First-principles data

We ran r2SCAN0 on trigonal PtKO6I (P312, trigonal) (+0.75% equibiaxial strain in (11-20)) and found that its theoretical band-gap energy is 4.86 eV. We ran DFT (PBEsol) on hexagonal SnGa (P-6m2, hexagonal) and found that its ρ0λ along c is 5.884 10⁻¹⁶ Ω m². When cubic Zr3As4 (I-43d, cubic) is calculated with r2SCAN meta-GGA (remark: without LO-TO splitting), the ω_max(Γ) is 221 cm^-1. We ran PET-OMAD-S (machine-learned potential) on tetragonal Au2IrMg3 (P4/mmm, tetragonal) and found that its elastic constant C44 is 66.55 GPa, its Hill-averaged Poisson ratio is 0.321, its longitudinal sound velocity vl (polycrystalline) is 3.736 km/s, its polycrystalline transverse sound velocity is 1.919 km/s and its Debye temperature from elastic constants is 252.4 K. We ran AK13 on monoclinic Au2RbKCs2P2 (Pm, monoclinic) (remark: doubtful) and found that its harmonic mean of the directional hole effective masses is 2.117 m_0. We ran SevenNet-0 (machine-learned potential) on trigonal Ga2NbHf3N2 (P3m1, trigonal) (remark: without LO-TO splitting) and found that its ω_max(Γ) is 483 cm^-1. When WIr2Cu (I4/mmm) is calculated with BLYP, the formation energy is -0.19 eV/atom. We ran DFT (PBEsol) on tetragonal CuNi2Pt3 (P4/mmm, tetragonal) and found that its wavenumber of the lowest-lying optical phonon at the Brillouin zone centre (negative if imaginary) is 67.94 cm^-1. We ran DFT (PBEsol) on orthorhombic CuPdRhZr (Pmmm, orthorhombic) and found that its mean atomic volume is 14.8 Å^3/atom. We ran PBEsol+SOC on tetragonal InZrTi (I4mm, tetragonal) (at the lattice parameters of ScZrIn) and found that its theoretical band-gap energy is 0.00 eV. We ran r2SCAN+D3(BJ) on monoclinic SO3 (P2_1/c, monoclinic) (+1.5% equibiaxial strain in (001)) and found that its E_strain is 0.867 meV per atom and its average in-plane stress (tensile positive) is 0.680 GPa. We ran r2SCAN meta-GGA on PtNi4Al5 (P4/mmm) and found that its resistivity ρ at 300 K is 11.2 μΩ-cm. When hexagonal KBrCl2 (P6_3/mmc, hexagonal) is calculated with r2SCAN meta-GGA, the static relative permittivity is 6.1. When ZnGa2SiAs4 (I-42m) (+1% biaxial strain in the (100) plane) is calculated with r2SCAN meta-GGA (remark: without LO-TO splitting), the ω_max(Γ) is 380 cm^-1. We ran DFT (PBEsol) on tetragonal InLaO (P4/nmm, tetragonal) and found that its formation energy is -2.12 eV/atom. When monoclinic Al2RbKTe4 (P2/m, monoclinic) is calculated with DFT-LDA, the harmonic mean of the directional hole effective masses is 0.837 m_0. When orthorhombic TaTi3N2 (Imm2, orthorhombic) is calculated with r2SCAN meta-GGA, the isotropically averaged Drude plasma energy is 3.286 eV and the product of resistivity and electron mean free path, averaged over directions is 15.39 10⁻¹⁶ Ω m². When tetragonal NiRh2TiB (P4/mmm, tetragonal) is calculated with r2SCAN meta-GGA, the density is 8.551 g/cm3, the average nearest-neighbor distance ⟨dNN⟩ is 2.132 Å, the cell parameter a is 4.053 Å, the length of lattice vector c is 3.821 Å and the mean Ti-site bond distance (CN = 12) is 2.812 Å. We ran HSE06 hybrid DFT on tetragonal MgFe2Y3 (P4/mmm, tetragonal) (remark: doubtful: it relaxed to a cell whose proportions differ from the given one's by over 8%; without LO-TO splitting) and found that its ω_max(Γ) is 219 cm^-1. When AlBN2 (Pmn21) is calculated with r2SCAN meta-GGA (remark: without LO-TO splitting), the ω_max(Γ) is 997 cm^-1. When WIr2Ni (I4/mmm) is calculated with DFT (PBEsol), the Debye temperature from elastic constants is 406.7 K. We ran r2SCAN meta-GGA on ZrVBi (I4/mmm) and found that its mean atomic volume is 21.8 Å^3/atom. We ran BEEF-vdW on monoclinic PbSnBaO3 (Cc, monoclinic) (remark: doubtful) and found that its harmonic mean of the directional hole effective masses is 0.901 m_0. When K3TaS2Se2 (Fmm2) is calculated with PET-OMAD-S (machine-learned potential), the bulk modulus B is 17 GPa.